DFT results

platinum silicide (Pt₂Si) [I4/mmm, #139], unsupported 0.33-nm-thick nanosheet with (101) faces, made, 3-atomic-layer slab, Pt-terminated on both sides, unrelaxed spacing of 0.82 Å to the subsurface Si layer by PBEsol on rescaled r2SCAN geometries (remark: this method missed its lab check on elements' work functions) => work function 5.35 eV
alpha-quartz SiO₂, P–S complex (P_Si–S_O), charge 0, spin 1/2, about C1 symmetry, nucleus: S with 1 Si at 2.06 Å and 1 P at 2.23 Å, part of the defect, 2.23 Å from the atom with the most spin by HSE (remark: this charge is never the stable one; the isotropic part lacks core polarization) => principal ³³S hyperfine value (smallest in size) -4.57 MHz, principal ³³S hyperfine value (middle in size) -4.77 MHz, principal ³³S hyperfine value (largest in size) 113 MHz
bare Mo(110), surface Mo atom (bonded to 10 Mo, and to O and C of the adsorbate; level with the adsorbate-free surface's top heavy atom; one of 3 alike) beside intact adsorbed Cr(CO)6, coverage 0.89 per nm² by r2SCAN+rVV10 => shortest bond length Mo-Mo 2.65 Å, longest bond length Mo-Mo 3.21 Å, bond length Mo-O (to the adsorbate) 2.13 Å, bond length Mo-C (to the adsorbate) 2.21 Å
gaseous YCl3(NCMe), name: (acetonitrile)trichloroyttrium by B2GP-PLYP-D3(BJ)//ωB97X-D3(BJ) (remark: not checked against measurements) => adiabatic electron affinity (the anion is rearranged) 1.40 eV, anion vertical detachment energy (the anion is rearranged) 3.35 eV
bare monoclinic HfO2(001), surface Hf atom (bonded to 6 O, and to F of the adsorbate; 1.1 Å below the adsorbate-free surface's top heavy atom) beside intact adsorbed SiF4, coverage 0.95 per nm² by PBEsol ΔSCF on r2SCAN+rVV10 geometries (remark: its lab check passed, but had no case like this; the surface is metastable, as it has a lower form; at best metastable, as a reacted form is lower; a bond of the surface opens; less sure for a transition metal in a compound) => core-level Hf 4f7/2 binding-energy shift (relative to the substrate's own line) 0.29 eV
anatase TiO₂ supercell of 16 formula units with 1 Be and 2 Sb substituting for Ti, minimum-energy configuration among those examined, no residual stress, sp. gr. P1, anatase parent-cell axes (a ≤ b), monodomain at constant strain and 0 K by GGA-PBEsol (remark: the same calculation in r2SCAN+rVV10 missed its lab check; the cell is polar, so this may be a frozen ferroelectric's response) => permittivity between fields of ±1 MV/cm (along a) 55.0, polarization induced by 1 MV/cm (along a, in the stiffer sense) 4.68 μC/cm², energy density stored at 1 MV/cm (along a, in the stiffer sense) 2.26 J/cm³, polarization induced by 1 MV/cm (along a, in the softer sense) 4.88 μC/cm², energy density stored at 1 MV/cm (along a, in the softer sense) 2.36 J/cm³
amorphous oxide with a metal composition of In:Ga:Zn = 2:3:1, O atom (bonded to 1 In, 1 Ga and 1 Zn; to 1 In, 1 Ga and 2 Zn without the defect; 3.98 Å from the defect) at interstitial H (charge +1; as a hydroxyl; nearest metals Ga at 2.5 Å, Zn at 2.6 Å, Zn at 2.8 Å, In at 2.9 Å and In at 2.9 Å) by r²SCAN (remark: not checked against measurements; a learned potential made the glass; without the cell's charged background, about 0.2 eV higher per unit of positive charge; with the core hole its sign may differ) => initial-state O 1s binding-energy shift (relative to its element's mean in the defect-free film) -0.36 eV, initial-state O 1s binding-energy shift (relative to the same atom without the defect) -0.22 eV
rutile GeO₂ [P4₂/mnm, #136], Al–Ga complex (Al_Ge–Ga_Ge), charge -1, spin 1/2, about Cs symmetry, nucleus: Ge with 6 O at 1.83 to 1.95 Å, 1.95 Å from the atom with the most spin by r2SCAN on HSE06 geometries (remark: the isotropic part lacks core polarization) => isotropic ⁷³Ge hyperfine coupling a 8.83 MHz, axial ⁷³Ge hyperfine coupling b (A∥ = a + 2b) 0.28 MHz
interstitial H in amorphous Ga-Zn-O with an Ga/Zn atomic ratio of 5/1, independent structural model 5 with 174 atoms by r2SCAN + transition-state theory (remark: a learned potential made the glass; not checked against measurements) => ratio of the proton's diffusivity to the deuteron's (at 100 °C) 3.1, ratio of the proton's diffusivity to the deuteron's (at 200 °C) 2.3, ratio of the proton's diffusivity to the deuteron's (at 400 °C) 1.9
iridium oxide (IrO₂) [P4₂/mnm, #136], Rh in solid solution, chemical potentials bounded by the elemental phases or spontaneous vacancy formation, competing compounds not considered by PBEsol on r2SCAN geometries (remark: the same calculation in r2SCAN missed its lab check) => equilibrium activation energy of diffusion by Ir vacancies, from its most stable site (Ir-rich) 7.49 eV, equilibrium activation energy of diffusion by Ir vacancies, from its most stable site (O-rich) 4.83 eV
bare Ti(0001), surface Ti atom (bonded to 2 H and 9 Ti, and to C and N of the adsorbate; 0.3 Å above the adsorbate-free surface's top heavy atom; one of 2 alike) beside reacted SiMe3(NHSiMe3) (split into C6H12NSi2 (on Ti) and 7 × H (on Ti)), coverage 0.84 per nm² by r2SCAN ΔSCF on r2SCAN+rVV10 geometries (remark: its lab check passed, but had no case like this; other products may be lower) => core-level Ti 2p3/2 binding energy (from the Fermi level, calibrated to one measured line) 454.10 eV, core-level Ti 2p3/2 binding-energy shift (relative to the substrate's own line) 0.38 eV, initial-state part of the Ti 2p3/2 shift (relative to the substrate's own line) 0.48 eV, final-state (screening) part of the Ti 2p3/2 shift (relative to the substrate's own line) -0.10 eV
non-crystalline In-Ga oxide of metal composition In:Ga = 1:2, O atom (neighbours Ga at 1.90 Å (which has 4 O), In at 2.08 Å (7 O), In at 2.25 Å (6 O), In at 2.28 Å (6 O)), undefected host, quenched structure no. 7, broadening width 1 eV, energies corrected to reproduce the experimental peak in ZnO by LAK with a full core hole on r2SCAN geometries (remark: not checked against measurements; a learned potential made the glass) => peak cross-section of the O K-edge absorption (1st of 2 peaks) 1.37 Mb, peak cross-section of the O K-edge absorption (2nd of 2 peaks) 0.93 Mb